Simulation summary

RPBE on rescaled rev-vdW-DF2 geometries run on ferromagnetic Co(0001) with one Co atom at a depth of 4.0 Å replaced by Sb (remark: the same calculation in rev-vdW-DF2 missed its lab check on pure metals) finished: Sb-for-Co substitutional energy with μ(Sb) = E(SbH₃, gas) − (3/2)E(H₂, gas) and μ(Co) = E(FM bulk Co) per atom = -0.23 eV
optB88-vdW//rev-vdW-DF2 run on MoI* + H* → Mo* + HI* on Mo(321) (remark: this method puts whole depositions too far uphill) finished: ΔEr (each adsorbed species calculated separately) = 2.57 eV
HSE06 run on InGaZnO₄ (IGZO) [P2/m], complex formed by a zinc vacancy and a tin atom occupying an indium lattice site (V_Zn–Sn_In), Ga and Zn ordered in rows, charge 0, spin 1/2, on the In site with 6 O at a mean 2.19 Å, about C1 symmetry, nucleus: Ga with 4 O at 1.82 to 1.89 Å, 2.41 Å from the atom with the most spin (remark: this charge is never the stable one) finished: CQ(⁶⁹Ga) = -19.4 MHz, EFG asymmetry parameter η = 0.66, N↑ − N↓ in the atom's Voronoi cell = -0.005 electrons, local s-channel spin population (PAW-sphere projection) = -0.003 electrons, p-orbital spin population in the atom's PAW sphere = -0.005 electrons, integrated d spin density inside the atomic PAW sphere = 0.002 electrons
HSE06 (partly with r2SCAN force constants) + T-matrix and Boltzmann transport run on Si (silicon), substitutional zirconium impurity (Zr_Si), neutral, Zr relaxed off-center (remark: the same calculation in r2SCAN missed its lab check; rough, as it's largely extrapolated to long waves; from a small supercell, whose images affect the defect strongly) finished: 300 K lattice thermal conductivity at a defect density of 1E21 cm-3 = 22.4 W m-1 K-1
r2SCAN+rVV10 run on single Li atom on free-standing monolayer 1H-WS₂ with a V_WS3 vacancy complex (one W and three neighbouring S, cut from the upper face) (remark: not checked against measurements; leaving the opening costs more) finished: through-sheet diffusion barrier from above, starting at the landing site = 0.29 eV, Eb(bottom→top) through the sheet, referenced to the landing site = 0.34 eV
LAK on r2SCAN geometries run on amorphous In-Ga-Zn-O (In:Ga:Zn = 1:4:1), Ga atom (bonded to 4 O; 3.60 Å from the defect) at an O vacancy (charge 0; the missing O was bonded to 3 Ga; nearest metals Ga at 1.4 Å, Ga at 1.6 Å, Ga at 2.1 Å, Ga at 2.8 Å and Ga at 3.4 Å) (remark: such values missed their lab check; a learned potential made the glass) finished: ⁷¹Ga QCC (C_Q) = -17.0 MHz
optB88-vdW//r2SCAN+rVV10 run on a-SiO₂ (4.1 OH/nm²), reaction O-H* + HfCp(NMe2)3 → O-Hf(C5H5)(NMe2)2* + HNMe2 (HfCp(NMe2)3 = (cyclopentadienyl)tris(dimethylamido)hafnium) at a full inhibitor layer of HCOOH (bound by HCOOH + OH* → CHO2* + H2O; 4.1 per nm²), less one molecule per cell,, surface cell area 1.45 nm² (remark: not checked against measurements; one patch of a glass that a learned potential made; other bonds change too; the slab has a lower form) finished: final-state energy with products adsorbed, relative to reactants at infinite separation = -2.00 eV, overall reaction energy, separated reactants to separated products = -1.52 eV
r2SCAN+rVV10 run on Hf(OEt)4 adsorbed on Ru(0001), with a quarter layer of O in hcp hollows (2×2), coverage 0.57 per nm², intact finished: shortest Hf-Ru bond length between adsorbate and surface = 2.79 Å, shortest Hf-O bond length between adsorbate and surface = 2.20 Å, shortest O-Ru bond length between adsorbate and surface = 2.16 Å, largest Hf-O bond length change, adsorbed minus free molecule = 0.238 Å, largest C-O bond length change, adsorbed minus free molecule = 0.044 Å, largest C-H bond length change, adsorbed minus free molecule = 0.023 Å
RPBE-D3//r2SCAN+rVV10 run on Si2Cl6 adsorbed on β-Si3N4(0001) with 6.0 OH and 6.0 NH per nm², coverage 0.67 per nm², intact (remark: not checked against measurements; partly dissociated, with a bond stretched by over 18%; the surface is metastable, as it has a lower form; a bond of the surface opens) finished: E_ads (negative for stable adsorption) = -0.51 eV
r²SCAN run on zinc blende cadmium sulphide [F-43m], hafnium atom occupying a cadmium lattice site (Hf_Cd) finished: QTAIM charge of the Hf atom with the defect in the +2 charge state = 2.20 e
r²SCAN run on β-Ga2O3 [C2/m], C on O's site next to a vacancy of O, charge +2, on the O site with 4 Ga at 1.87 to 2.08 Å and the O site with 3 Ga at 1.84 to 1.94 Å (remark: such values missed their lab check, which had only other elements) finished: Ga 2p binding energy shift relative to defect-free bulk in the initial-state approximation (single atom 3.3 Å from the defect centre) = 1.02 eV, Ga 2p binding energy shift relative to defect-free bulk in the initial-state approximation (single atom 3.8 Å from the defect centre) = 1.02 eV
r2SCAN on HSE06 geometries run on GaN (gallium nitride), copper atom occupying a gallium lattice site (Cu_Ga), Q = -1, S = 1/2, point group ~Cs finished: net unpaired spin on all copper atoms combined = 0.61 electrons, net unpaired spin on all gallium atoms combined = 0.01 electrons, net unpaired spin on all nitrogen atoms combined = 0.38 electrons
B3LYP-D4/C-PCM run on the first transition state in the aqueous cleavage of the Ge-O bond of Ge(GeH3)3-OGeH3 (a cluster model of germanium's native oxide) by OH⁻, 3 further explicit waters, etchant at 1 mol/L, associative path; at this point: Ge-O forms and H transfer finished: Ge–O_LG distance (LG: leaving group) = 1.868 Å, absolute value of the imaginary frequency = 859 1/cm, internuclear distance of the nascent Ge–O bond = 2.795 Å, attack angle relative to the bond to the leaving group = 176 deg
ωB97M-V//r2SCAN+rVV10 run on H₂S adsorbed on Ge(110)-(1×1)-H with monolayer H termination of the top Ge atoms, undissociated, 0.74 molecules/nm² (remark: not checked against measurements) finished: E_ads (negative for stable adsorption) = -0.17 eV
HISS run on monoclinic HfO2 [P21/c], interstitial Mo, net spin 0 μB at charge 0 and 1 μB at charge -1, in a metastable form at charge 0 (remark: a lower electronic state was found; the carrier changes its orbital on the way; such barriers missed their lab check, and real ones can be far lower) finished: Marcus-theory energy barrier to electron capture, initial charge 0 = 0.01 eV
GGA-PBEsol run on polar orthorhombic ZrO₂ (Pca2₁) with N on 3.12% of anion sites, charge-compensated by vacancies on 1.56% of O sites, (111) thin film biaxially strained by -2%, Zr₃₂O₆₁N₂ simulation cell, single-domain state, x_1 along the long axis, x_3 along P measured from fluorite (remark: not checked against measurements) finished: elastic stiffness constant C11 = 400 GPa, elastic stiffness constant C22 = 391 GPa, elastic stiffness constant C33 = 383 GPa, elastic stiffness constant C23 = 141 GPa, elastic stiffness constant C13 = 136 GPa, elastic stiffness constant C12 = 173 GPa
r2SCAN + harmonic transition-state theory run on O vacancy near the amorphous-Al₂O₃/bixbyite-In₂O₃(001) interface, 1.2 Å into the amorphous Al2O3 from interface 1, total charge +2, reaction: H in the O vacancy + H on a nearby anion → the vacancy + H2 (remark: one path at one site in one model; only H's modes are counted; no tunnelling; not checked against measurements) finished: hydrogen/deuterium rate ratio of the back reaction at 125 °C = 2.7, hydrogen/deuterium rate ratio of the back reaction at 400 °C = 2.2
HSE06-D3(BJ)//r2SCAN+rVV10 run on amorphous WO₃, OH coverage 4.1 nm⁻² (native WOx model), bis(ethylcyclopentadienyl)ruthenium adsorbed, surface cell area 1.46 nm² (remark: not checked against measurements; one patch of a glass that a learned potential made) finished: non-dissociative adsorption energy (negative if bound) = -1.25 eV
r2SCAN+rVV10 run on TaN(100) (cubic, clean, distorted), O atom (bonded to Ta of the surface) of reacted O3 (split into 3 × O (on Ta)), adsorption density 0.65 nm⁻² (remark: the thin slab distorts; the surface is metastable, as it has a lower form; other products may be lower) finished: oxygen–tantalum bond distance to the surface = 1.72 Å, vertical position with respect to the top non-H surface atom prior to adsorption = 1.7 Å
r2SCAN + T-matrix and Boltzmann transport run on GaSb (gallium antimonide), indium atom occupying a gallium lattice site (In_Ga), neutral charge state (remark: this method missed its lab check) finished: critical defect concentration for a 10% drop in κL at 300 K = 2.1e+19 cm⁻³, critical defect concentration for a 50% drop in κL at 300 K = 4.5e+20 cm⁻³
PBEsol + defect scattering theory run on PtAl₂ (platinum dialuminide) [Fm-3m], interstitial platinum (Ptᵢ) (remark: not checked against measurements; spin-orbit coupling would change it) finished: residual resistivity per atomic percent in the dilute limit = 4.24 μΩ cm per at.%
r2SCAN ΔSCF on r2SCAN+rVV10 geometries run on amorphous Al2O3 with 7.2 OH per nm², S atom (in F2S; bonded to 2 F, and to O of the surface) of reacted SF4 (split into F2OS (with O from the slab, with no bond to the surface), HF (with H from the slab, with no bond to the surface) and F (on Al)), coverage 0.90 per nm² (remark: not checked against measurements; one small patch, and a learned potential made the glass; the surface is metastable, as it has a lower form; other products may be lower) finished: S 2p3/2 binding-energy shift excluding final-state relaxation, relative to S coordinated to 4 F in gaseous SF₄ = -2.08 eV
HSE06+rVV10 on r2SCAN+rVV10 geometries run on one Mg atom on free-standing monolayer h-BN with a single N vacancy, where it lands from above, in a periodic sheet of 71 atoms finished: absolute HOMO level on the vacuum scale, atom side = -3.98 eV, LUMO energy relative to the vacuum level on the atom's side = -2.44 eV
rev-vdW-DF2 run on the reaction Ti(N(CH3)2)(NH)* → Ti(N(CH3)2)* + NH* on N/Ti-terminated TiN(100) (remark: this method puts whole depositions too far uphill) finished: ΔEr (each adsorbed species calculated separately) = 2.44 eV